Calculations on Pt4Ge3Bi2Te3 [R3] with r2SCAN+rVV10 yield a mass per unit volume of 11.40 g cm⁻³, an E_coh of 4.49 eV per atom and a DOS at the Fermi level of 0.063 per eV per atom.
With r2SCAN, we obtain for zincblende ZnO an optical dielectric constant calculated with r2SCAN of 4.51. In experiments on ZnO (wurtzite, P63mc), the electronic permittivity is 3.75.
With HSE06, we obtain for Ga2SnSe3 [P3m1] a calculated bandgap energy of 1.5 eV.
With a thermal average over PBEsol's bands (fitted to HSE06's, with spin-orbit coupling), we obtain for AlTlO2 [R32] (carriers: electrons) an electron conductivity effective mass (HSE06) of 0.604 mₑ.
With r2SCAN, we obtain for an Al2Cu2LaSr3O10(101) slab [P21] a VBM depth below vacuum of 4.1 eV.
Calculations on InTl3Sb2Te2Se4 [P2/m] with HSE06 yield a calculated smallest direct gap of 0.74 eV.
Calculations on Ti2MgO4 [R3m] (wavelength: 555, thickness: 200) with r2SCAN yield a minimum plasma frequency over polarization directions of 0.19 eV, a ratio of the second-largest to the largest principal plasma energy of 1, a transparency bandwidth above the lowest plasmon energy of 2.99 eV, a reflectance (555 nm) of 18 %, a −ε_1/ε_2 at 555 nm of 0.00 and a lightness index L* of 46.
With r2SCAN, we obtain for Cu13Al2SnS16 [Pmm2] a polarization contrast in reflectance at 555 nm of 1 points.
Calculations on SnGa2MgN4 [I-42m] with r2SCAN yield a V/N of 13 Å^3/atom.
Calculations on HgAg2GeSe3S [Cm] (temperature: 300) with PET-OMAD, anharmonic (SCPH), on a structure that the potential relaxed and DFT didn't yield an anharmonicity measure σ^A at 300 K without zero-point motion (SCPH, machine-learned potential) of 0.34.
Calculations on a PtAg2O3(100) slab [C2/m] with r2SCAN yield an electron work function of 5.6 eV.
With r2SCAN, we obtain for RbGeF3 [Pna21] an optical dielectric constant calculated with r2SCAN of 2.32.
With r2SCAN, we obtain for FeTe [I-4m2] (remark: the magnetic order is undecided) a total magnetic moment per atom of 0.0 μB/atom.
With Ziman's formula (on r2SCAN's electron-phonon coupling, with PBEsol's spin-orbit correction), we obtain for Sn2Rh3Ge [P-6] (spin-orbit: if heavy) a r2SCAN phonon-limited temperature coefficient of resistivity α at 300 K with any correction for spin-orbit coupling of 0.349 % per K.
Calculations on Li3Ag4Fe2Cr3O16 [Cm] with r2SCAN+U yield a maximum on-site magnetic moment of 3.79 Bohr magnetons, a magnetic polarization J of 0.04 T and an E(lowest non-FM order) − E(FM) of -167.8 meV per magnetic atom.
With r2SCAN+rVV10, we obtain for CuPd3Mg4GeSb3 [R3m] a polarization contrast in reflectance at 633 nm of 6 points and a red-green coordinate a* minus yellow-blue coordinate b* of 61.